DFT results

Within r2SCAN+SOC, C6H5N3O (space group P21/c) is found to have a valence spin splitting of 0.00 meV, a valence spin splitting coefficient α of 0.00 eV Å, a conduction spin splitting of 0.00 meV and a conduction spin splitting coefficient α of 0.00 eV Å.